SrY2S4 [#122]
functional: HSE06
theoretical energy band gap: 3.14 eV
expt.: SrY2S4 (orthorhombic, Pnma): band gap 3.1 eV

gadolinium orthogallate [#167]
functional: HSE06
theoretical energy band gap: 5.84 eV

HgInAsSe [#160]
functional: HSE06
theoretical energy band gap: 0.20 eV

U2ClF6 [#12]
functional: HSE06
theoretical energy band gap: 0.20 eV

Sb2OSe2 [#12]
functional: HSE06
theoretical energy band gap: 1.42 eV

CaIn5Bi2 [#55]
functional: r²SCAN+rVV10
theoretical energy band gap: 0.00 eV

CuGaRhSe4 [#91]
functional: HSE06
theoretical energy band gap: 0.00 eV

Ag2Au4In [#139]
functional: r²SCAN
theoretical energy band gap: 0.00 eV